Computed values

Calculations on the reaction Ru(tmm)(CO)3 → Ru(tmm)(CO)2* + CO (Ru(tmm)(CO)3 = tricarbonyl(trimethylenemethane)ruthenium) on chlorinated monoclinic HfO2(-111), with 2.3 terminal Cl and 6.9 bridging Cl per nm² (1.31 nm² cell) with optB88-vdW//r2SCAN+rVV10 (remark: not checked against measurements; includes the strain of a crowded layer) yield a final-state energy with products adsorbed, relative to reactants at infinite separation of 0.73 eV, a ΔE$_r$ for non-interacting reactants going to non-interacting products of 0.99 eV and a ΔE$_{des}$ (gaseous product) of 0.26 eV.
With transition-state theory on r2SCAN+rVV10, we obtain for the reaction [CH3O]* + Ru(tmm)(CO)3 → [CH3O]Ru(tmm)(CO)2* + CO (Ru(tmm)(CO)3 = tricarbonyl(trimethylenemethane)ruthenium) at a full inhibitor layer of trimethoxy(phenyl)silane (bound by SiPh(OMe)3 → SiC8H11O2* + CH3O*; 1.1 per nm²) on bare (100) face of TiN (1.78 nm² slab cell, gas phase at 10 Pa) (remark: not checked against measurements; with estimated vibrations) a −k$_B$ d ln k$_{des}$/d(1/T) of the gaseous product at 250 °C of 0.68 eV, a log10 of the pre-exponential of the product desorption step in s⁻¹ at 250 °C of 16.1 and a 250 °C desorption rate constant of the gaseous product, as log10(k/s⁻¹) of 9.5.
Calculations on the reaction Hf(NMe2)4 → C8H23HfN4* + H* (by C-H scission; Hf(NMe2)4 = tetrakis(dimethylamido)hafnium) at a full inhibitor layer of benzenethiol (bound by PhSH → C6H5S* + ½ H2; 2.0 per nm²), less one molecule per cell, on bare W(110) (1.48 nm² cell, gas at 10 Pa) with transition-state theory on rev-vdW-DF2//r2SCAN+rVV10 (remark: not checked against measurements; with estimated vibrations) yield an Arrhenius E$_a$ of the reaction from the adsorbed state at 250 °C of 0.40 eV, a log k (base 10, k in s⁻¹) for the surface reaction from the adsorbed state at 250 °C of 9.3, a log k$_b$ (base 10, backward reaction, s⁻¹) at 250 °C of 6.4 and a decadic logarithm of the reaction probability per incident molecule at 250 °C of 0.0.
With RPBE//r2SCAN+rVV10, we obtain for (cyclopentadienyl)tris(dimethylamido)hafnium adsorbed on Ru(0001)-(2×2)-O (0.25 ML, hcp sites) (lateral cell area: 1.01 nm²) (remark: not checked against measurements; crowded by its periodic images; the adsorbed molecule has a nearly broken bond) an E$_{ads}$ of the molecule (negative = bound) of 1.66 eV.
With r2SCAN+rVV10, we obtain for the reaction Ru(tmm)(CO)3 → Ru(tmm)(CO)2* + CO* (Ru(tmm)(CO)3 = tricarbonyl(trimethylenemethane)ruthenium) at a full inhibitor layer of aniline (bound by aniline → C6H6N* + ½ H2; 3.7 per nm²), less one molecule per cell, on clean Cu(110) surface (lateral cell area: 1.08 nm²) (remark: not checked against measurements; the inhibitors move aside, over an unknown barrier; the top may be a constrained point on the way into the layer) a ΔE‡ relative to the separated reactants of -0.07 eV, an energy barrier with respect to the adsorbed state of 0.73 eV and an inhibitor-induced shift in transition-state energy (inhibited minus uninhibited surface, each at its best site) of 1.98 eV.
With transition-state theory on optB88-vdW//r2SCAN+rVV10, we obtain for the reaction O-H* + MoO2Cl2 → O-MoO2Cl* + HCl at a full inhibitor layer of butylsilane (bound by SiH3(nBu) + H* → SiC4H11* + H2; 2.7 per nm²) on amorphous Al$_2$O$_3$ with 7.2 OH per 100 Å² of surface (1.11 nm² slab cell, gas phase at 10 Pa) (remark: not checked against measurements; one patch of a glass that a learned potential made; the slab has a lower form; with estimated vibrations) a log10 of the net turnover frequency in s⁻¹ at 250 °C, neglecting competing reactions of 3.4, a log10 of the net turnover frequency in s⁻¹ at 400 °C, neglecting competing reactions of 2.5 and a log10 of the net turnover frequency in s⁻¹ at 550 °C, neglecting competing reactions of 1.9.
Calculations on tricarbonyl(trimethylenemethane)ruthenium adsorbed on a full inhibitor layer of benzoic acid (bound by PhCOOH + OH* → C7H5O2* + H2O; 3.4 per nm²) on amorphous SiO2 with 4.1 OH per nm² (1.45 nm² cell) with r2SCAN+rVV10 (remark: one patch of a glass that a learned potential made; the slab has a lower form) yield a shortest distance from the molecule's C to an inhibitor's H of 2.68 Å, a z(Ru, precursor) − z(top heavy atom, undisturbed layer) of 1.7 Å and a sum of the Bader net atomic charges over the adsorbed molecule of -0.01 e.
Calculations on the reaction [C6H13S]* + MoCl5 → Cl* + [C6H13S]MoCl4* at a full inhibitor layer of hexanethiol (bound by HexSH → C6H13S* + ½ H2; 5.9 per nm²), less one molecule per cell, on clean Mo(110) surface (lateral cell area: 1.54 nm²) with r2SCAN+rVV10 (remark: not checked against measurements; the reference layer relaxed to a lower form) yield a final-state energy with products adsorbed, relative to reactants at infinite separation of -4.48 eV.
Calculations on the reaction C4H11O3Si* + H2 → Si(nBu)(OH)3 + H* at a full inhibitor layer of butyltrihydroxysilane (bound by Si(nBu)(OH)3 + NH2* → SiC4H11O3* + NH3; 3.4 per nm²) on amorphous Si$_3$N$_4$ surface with 4.3 NH$_2$ nm⁻² and 4.3 NH nm⁻² (1.16 nm² slab cell, gas phase at 10 Pa) with transition-state theory on rev-vdW-DF2//r2SCAN+rVV10 (remark: r2SCAN+rVV10 missed its lab check on layers' densities and losses; its edge-sharing tetrahedra may be unusually reactive; one patch of a glass that a learned potential made; the slab has a lower form) yield a log10 of the net turnover frequency in s⁻¹ at 150 °C, neglecting competing reactions of -31.2, a log10 of the net turnover frequency in s⁻¹ at 250 °C, neglecting competing reactions of -24.7, a log10 of the net turnover frequency in s⁻¹ at 350 °C, neglecting competing reactions of -20.4 and a log10 of the net turnover frequency in s⁻¹ at 450 °C, neglecting competing reactions of -17.3.